* gas-phase dissociative electron attachment e⁻ + Mo(NtBu)Cl2 → MoCl2 + NtBu⁻: PBE0-D3(BJ)//ωB97X-D3(BJ) (remark: not checked against measurements) thermochemical threshold energy at 0 K 4.58 eV
* gas-phase ion-pair formation e⁻ + PhCF3 → C7H5F2⁺ (SMILES F[C](F)c1ccccc1) + F⁻ + e⁻, parent molecule: trifluoromethylbenzene: PBE0-D3(BJ)//ωB97X-D3(BJ) (remark: not checked against measurements) thermochemical threshold energy at 0 K 8.58 eV
* polar orthorhombic (Pca21) HfO2 with Lu on 3.12% of the cation sites and Ta on 3.12% of the cation sites, 0 GPa, Hf30LuTaO64 quasirandom supercell, single configuration: r²SCAN+rVV10 (remark: not checked against measurements) lattice constant a 5.233 Å, lattice constant b 5.021 Å, lattice constant c 5.046 Å
* H/Si(100)-(2×1) at one H per dimer atom, Si2H6 adsorbed, slab cell with a surface area of 1.18 nm²: r²SCAN+rVV10 change in the cell's dipole moment on adsorption (positive if its positive end points outward) -0.02 e Å, zero-point correction to the adsorption energy 0.04 eV, harmonic entropy of adsorption (250 °C, 1 bar) -141 J/(mol K)
* alpha-Al2O3 (R-3c), Ag on Al's site, charge -2: r2SCAN Bader charge of O (mean over 3 atoms 2.1 Å from the defect's centre) -1.59 e, Bader charge of O (mean over 3 atoms 2.5 Å from the defect's centre) -1.64 e, Bader charge of Al (mean over 3 atoms 2.9 Å from the defect's centre) 2.51 e, Bader charge of O (mean over 3 atoms 3.0 Å from the defect's centre) -1.68 e, Bader charge of Al (mean over 3 atoms 3.0 Å from the defect's centre) 2.51 e, Bader charge of O (one atom 4.2 Å from the defect's centre) -1.66 e
* the gas-phase dissociative ionization e⁻ + BMe2(NMe3) → BMe2⁺ + NMe3 + 2 e⁻: PBE0-D3(BJ)//ωB97X-D3(BJ) (remark: not checked against measurements) thermochemical threshold energy at 0 K 7.12 eV
* gallium nitride (GaN), substitutional Pb on the Ga site (Pb_Ga), spin magnetic moments of 0 and 1 μB in charge states +1 and 0, respectively: HISS (remark: this method missed its lab check) transition level above valence band (+1/0) 3.21 eV, transition level below conduction band (+1/0) 0.85 eV
* non-crystalline HfO2 with 6.7 surface OH groups per square nanometer, reaction O-H* + HfCp(NMe2)3 → O-Hf(C5H5)(NMe2)2* + HNMe2 (HfCp(NMe2)3 = (cyclopentadienyl)tris(dimethylamido)hafnium) at a full inhibitor layer of butanethiol (bound by BuSH + OH* → C4H9S* + H2O; 3.3 per nm²), less one molecule per cell,, surface cell area 1.19 nm², p = 10 Pa: transition-state theory on optB88-vdW//r²SCAN+rVV10 (remark: not checked against measurements; an unconfirmed saddle; one patch of a glass that a learned potential made; the separated products may be too high; with estimated vibrations) log10 of the net rate per site in s⁻¹, ignoring competing reactions (150 °C) 4.1, log10 of the net rate per site in s⁻¹, ignoring competing reactions (250 °C) 3.5, log10 of the net rate per site in s⁻¹, ignoring competing reactions (350 °C) 1.9
* the (32-51) twin boundary in WC-type TaN: PBEsol (remark: not checked against measurements) work of separation 4.01 J/m²
* amorphous oxide with a metal composition of In:Ga:Zn = 2:3:1, Ga atom (neighbours O at 1.81, 1.81 and 1.83 Å; nearest metal Ga at 3.12 Å; 1.88 Å from the defect) at an O vacancy holding one H (charge 0; as H on metal; the missing O was bonded to 1 In and 2 Ga; nearest metals Ga at 1.8 Å, Ga at 1.9 Å, In at 2.2 Å, Ga at 3.5 Å and Ga at 3.8 Å): HSE06 on r²SCAN geometries (remark: not checked against measurements; a learned potential made the glass; this method's Ga and In couplings were 30 to 70% too small in two measured radicals; the isotropic part lacks core polarization; this form is never the stable one in HSE06) isotropic ⁶⁹Ga hyperfine coupling 354 MHz, principal ⁶⁹Ga hyperfine value (smallest in size) 319 MHz, principal ⁶⁹Ga hyperfine value (middle in size) 321 MHz, principal ⁶⁹Ga hyperfine value (largest in size) 423 MHz
* ScAl7N8 (Cm), Ti on Al's site, an ordered alloy, on the 2a site with 4 N neighbours at a mean 1.91 Å: r²SCAN with HSE06 band edges (remark: such peaks were too low in GaN; this method missed its lab check on levels) emission peak if radiative (hole capture at charge 0) 2.96 eV
* rhombohedral lanthanum molybdenum sulfide (LaMo6S8) (R-3), r2SCAN-relaxed structure: r²SCAN + Boltzmann transport with a constant mean free path (remark: not checked against measurements) transverse orbital magnetoresistance Δρ/ρ (averaged over three axes, with field times mean free path at 100 T nm) 1.3 %, transverse orbital magnetoresistance Δρ/ρ (averaged over three axes, with field times mean free path at 1000 T nm) 35 %, longitudinal orbital magnetoresistance Δρ/ρ (averaged over three axes, with field times mean free path at 100 T nm) 0.55 %, longitudinal orbital magnetoresistance Δρ/ρ (averaged over three axes, with field times mean free path at 1000 T nm) 18 %
* isolated system of one neutral argon atom and one neutral ruthenium atom, interaction energy as a fraction of the bare internuclear repulsion, lowest state identified: scalar-relativistic r²SCAN (remark: not checked against measurements) screening function (1.2 Å apart) 0.00503, screening function (1.3 Å apart) 0.00361, screening function (1.4 Å apart) 0.00261, screening function (1.5 Å apart) 0.00188, screening function (1.6 Å apart) 0.00132, screening function (1.8 Å apart) 0.000650
* Cu grain-boundary diffusion in the (11-24)[1-100] symmetric tilt GB of HCP Ru: PBEsol (remark: the same calculation in r2SCAN missed its lab check) activation energy including any defect formation (along [1-100]) 2.77 eV, activation energy including any defect formation (along [22-4-3]) 2.42 eV, activation energy in the easiest direction minus the bulk's -2.60 eV, activation energy in the easiest direction minus the bulk's, plus the segregation energy -3.18 eV
* bare Si0.75Ge0.25(001)-2×1 surface, epitaxially strained to silicon (−1.0%), reaction PH3(g) → PH2* + H* (dissociative adsorption; PH2 goes to the Si atom and H to the Ge atom) at the two atoms of one dimer (bare Si and bare Ge), lateral cell area of 2.36 nm²: transition-state theory on rev-vdW-DF2//r²SCAN+rVV10 (remark: r2SCAN+rVV10 missed its lab check on barriers; one random arrangement of the alloy) log10 of the rate of crossing the barrier in s⁻¹ (from the gas at 1 Torr, per free site, 400 °C) 3.6, log10 of the rate of crossing the barrier in s⁻¹ (from the gas at 1 Torr, per free site, 600 °C) 3.3, log10 of the rate of crossing the barrier in s⁻¹ (from the gas at 1 Torr, per free site, 800 °C) 3.2, log10 of the rate of crossing the barrier in s⁻¹ (from the gas at 1 Torr, per free site, 1000 °C) 3.1, log10 of the rate constant of crossing the barrier in s⁻¹ (from the adsorbed state, 400 °C) 6.5, log10 of the rate constant of crossing the barrier in s⁻¹ (from the adsorbed state, 600 °C) 7.9
* zinc-blende boron nitride, substitutional Sb on the B site (Sb_B), defects of charge +2 at 1 × 10²⁰ cm⁻³, no scattering by free electrons or holes: r²SCAN + T-matrix and Boltzmann transport (remark: this method missed its lab check on dopants that give free carriers; the defect's scattering is probably a little low) lattice thermal conductivity at 200 K 364 W/(m K), lattice thermal conductivity at 400 K 280 W/(m K), lattice thermal conductivity at 600 K 245 W/(m K)
* isolated system of one neutral nickel atom and one neutral xenon atom, putative electronic ground state: scalar-relativistic r²SCAN energy of the next electron configuration found above the lowest (0.3 Å apart) 0.65 eV, energy of the next electron configuration found above the lowest (0.4 Å apart) 0.92 eV, energy of the next electron configuration found above the lowest (0.5 Å apart) 0.32 eV, energy of the next electron configuration found above the lowest (0.6 Å apart) 0.15 eV, energy of the next electron configuration found above the lowest (0.7 Å apart) 0.65 eV, energy of the next electron configuration found above the lowest (2 Å apart) 0.54 eV
* SiBrN(CH3)2* dissociation to N(CH3)2* and SiBr* on the silicon-terminated hexagonal MoSi2(10-11) surface: optB88-vdW//rev-vdW-DF2 (remark: not checked against measurements) reaction energy (each species adsorbed separately) 0.00 eV
* cubic rhodium (Rh) (Fm-3m), vacancy-assisted W migration, substitutional on the Rh site, paired with V_Rh: r2SCAN Bader charge of W (at the transition state) 1.16 e, magnetic moment of W (at the transition state) 0.0 μB, relaxation volume (at the transition state) -0.9 Å³, shortest W-Rh distance (at the transition state) 2.43 Å
* amorphous phase of InGaZnO4 (270 K/ps quench), O atom (bonded to 1 In and 3 Ga; 3.72 Å from the defect) at interstitial H (charge +1; as a hydroxyl; nearest metals Ga at 2.4 Å, Zn at 2.5 Å, Zn at 2.6 Å, In at 2.9 Å and Zn at 2.9 Å): r2SCAN (remark: not checked against measurements; a learned potential made the glass; includes a lasting rearrangement of the glass; without the cell's charged background, about 0.2 eV higher per unit of positive charge; with the core hole its sign may differ) initial-state O 1s binding-energy shift (relative to its element's mean in the defect-free film) 0.60 eV, initial-state O 1s binding-energy shift (relative to the same atom without the defect) 0.10 eV
* Mg solute at the Σ11 (332)/[1-10] symmetrical tilt grain boundary of bcc Mo, Γ = 1/0.93 atoms/nm²: RPBE (remark: only its sign in r2SCAN was checked against measurements) Rice-Wang change in the work of separation per solute atom (negative if embrittling) (solute at its most stable site on either fracture surface) -1.42 eV
* SiH2Cl2(a) → SiH2Cl(a) + Cl(a) on Ti5Si3(0001)-Si/Ti: harmonic transition-state theory on RPBE//rev-vdW-DF2 (remark: its magnetic state may differ from rev-vdW-DF2's; the program warned about an electronic state; the barrier may be too low, as DFT didn't follow the whole path; it probably has a faster way to split) log10 of the forward rate constant in s⁻¹ (200 °C) 12.3, log10 of the forward rate constant in s⁻¹ (300 °C) 12.4, log10 of the forward rate constant in s⁻¹ (400 °C) 12.5, log10 of the backward rate constant in s⁻¹ (300 °C, per site at unit coverages) 0.5, log10 of the reaction probability per collision from the gas (300 °C) 0.0
* α-cristobalite SiO2(101) with 4.9 single silanols per nm², reaction Zn-O-H* + Hf(NMe2)4 → Zn-O-Hf(NMe2)3* + HNMe2 (next cycle's ligand exchange; following O-H* + ZnMe2 → O-ZnMe* + CH4 and then O-ZnMe* + H2O → O-Zn(OH)* + CH4; the grafted Zn is bonded to one O and one OH of the surface), 1.63 nm² cell: r²SCAN+rVV10 length of the new Hf-O bond in the product 1.89 Å
* the gas-phase dissociative ionization e⁻ + AlH3(PMe3) → AlH3⁺ + PMe3 + 2 e⁻: CCSD(T)//ωB97X-D3(BJ) (remark: not checked against measurements) thermochemical threshold energy at 0 K 11.55 eV